Simulation summary

Crystal	Symmetry	Method	Calculated lowest direct bandgap [eV]
Cs3NaAu2AsP	Pm	LDA	0.210